Q: What does DFT (PBEsol) give for cubic AlV6Sb (Pm-3, #200)?
A: The density of states within about 0.2 eV of the Fermi level is 1.552 states/eV per atom.

Q: What does HSE06 hybrid DFT give for orthorhombic AuPtRhTi (Pmmm, #47)?
A: The bulk modulus is 234 GPa.

Q: What does SevenNet-0 (machine-learned potential) give for Ag2ZnSnS4 (I-4) (remark: without LO-TO splitting)?
A: The highest zone-center phonon frequency is 294 cm-1.

Task: estimate the DFT (PBEsol) result for tetragonal molybdenum mononitride (I4/mmm, #139) (in the unit cell of CrN).
Answer: mean distance to the nearest neighbour 2.029 Å and mean distance from the Mo site to its 6 nearest neighbours 2.035 Å

Q: What does HLE17 give for tetragonal AlGa2In2P5 (I-4m2, #119)?
A: The mean electron effective mass is 0.13 m_e.

Task: estimate the r2SCAN meta-GGA result for orthorhombic Al3Pt5 (Cmmm, #65).
Answer: volume 14.6 Å³/atom

Q: What does r2SCAN meta-GGA give for orthorhombic YNaSeTe (I212121, #24) ((001) biaxial strain, ε = -0.8%)?
A: The volume is 34.1 Å³/atom.

Task: estimate the HSE06 hybrid DFT result for tetragonal Mg2SiSe4 (I-42m, #121).
Answer: calculated band gap 3.71 eV

Task: estimate the DFT (PBEsol) result for CuTlTe2 (I-42d) (-1.5% biaxial strain in the (001) plane) (remark: without LO-TO splitting).
Answer: highest zone-center phonon frequency 190 cm-1

Task: estimate the DFT (PBEsol) result for BeZn3Se4 (Pm) (+2.4% biaxial strain in the (010) plane, other dimensions held).
Answer: lowest optical phonon at the zone centre (negative if imaginary) 57.91 cm⁻¹, mean electronic relative permittivity 6.989 and long-wavelength refractive index (mean over directions) 2.644

Task: estimate the MACE-MPA-0 (machine-learned potential) result for HgAsP (R3m) (remark: doubtful: it relaxed to a cell whose proportions differ from the given one's by over 8%).
Answer: shear modulus (Hill average) 10.51 GPa, Young's modulus (Hill average) 27.53 GPa, elastic constant C11 72.22 GPa, elastic constant C12 25.71 GPa, elastic constant C13 8.84 GPa and elastic constant C33 23.94 GPa

Q: What does HSE06 hybrid DFT give for orthorhombic In4N3As (Pmm2, #25)?
A: The calculated band gap is 0.00 eV.